We ran r²SCAN on In<sub>2</sub>SnS [I-42d, #122] (+1.5% equibiaxial strain in (001)) and found that its strain along the (001) plane normal is -1.706 %. We ran r²SCAN on Ta<sub>2</sub>Ni<sub>3</sub> [P4/nmm, #129] (+0.5% equibiaxial strain in (001)) and found that its strain along the (001) plane normal is -0.422 %. We ran r²SCAN on Hf<sub>8</sub>NiCo<sub>3</sub> [P4/mmm, #123] (+2.25% equibiaxial strain in (001)) and found that its strain along the (001) plane normal is -2.693 %. When Sr<sub>2</sub>RhCoSi<sub>2</sub> [P-4m2, #115] (+1.2% equibiaxial strain in (001)) is calculated with r²SCAN, the strain along the (001) plane normal is -1.330 %. When VFe<sub>8</sub> [I4/mmm, #139] (-0.75% equibiaxial strain in (001)) is calculated with GGA-PBEsol (remark: doubtful), the strain along the (001) plane normal is 0.800 %. We ran r²SCAN on CoPtNi<sub>2</sub>Si<sub>4</sub> [I4mm, #107] (-2.4% equibiaxial strain in (001)) and found that its strain along the (001) plane normal is 2.458 %. We ran r²SCAN on Ti<sub>3</sub>Mo<sub>4</sub> [I4/mmm, #139] (+1.6% equibiaxial strain in (001)) and found that its strain along the (001) plane normal is -1.396 %. We ran r²SCAN on Ag3BiSe4 [I-42m] (+1.2% biaxial strain in the (001) plane) and found that its strain along the (001) plane normal is -2.004 %. When WNi<sub>5</sub>Al<sub>4</sub> [P4/mmm, #123] (-3% equibiaxial strain in (001)) is calculated with r²SCAN, the strain along the (001) plane normal is 4.767 %. We ran r²SCAN on Cs<sub>2</sub>UO<sub>4</sub> [I4/mmm, #139] (+1.5% equibiaxial strain in (001)) and found that its strain along the (001) plane normal is -1.145 %. When Mg<sub>2</sub>Hg<sub>2</sub>ZnTe<sub>5</sub> [I-4m2, #119] (+1% equibiaxial strain in (001)) is calculated with r²SCAN, the strain along the (001) plane normal is -1.320 %. When BaPdSiGe2 [I4mm] (+0.75% biaxial strain parallel to (001)) is calculated with r²SCAN, the strain along the (001) plane normal is -0.600 %. When V5Ru4Co [P4/mmm] (-1.5% biaxial strain in the (001) plane) is calculated with r²SCAN, the strain along the (001) plane normal is 1.752 %. When Mn<sub>2</sub>Co<sub>4</sub>SiGe [P4/mmm, #123] (+1% equibiaxial strain in (001)) is calculated with r²SCAN, the strain along the (001) plane normal is -1.072 %. We ran GGA-PBEsol on FeCo<sub>2</sub>Ga<sub>3</sub> [P4/mmm, #123] (+2% equibiaxial strain in (001)) and found that its strain along the (001) plane normal is -1.915 %. We ran r²SCAN on Ba<sub>4</sub>Co<sub>4</sub>SiGe<sub>3</sub> [I4mm, #107] (-0.5% equibiaxial strain in (001)) and found that its strain along the (001) plane normal is 0.407 %.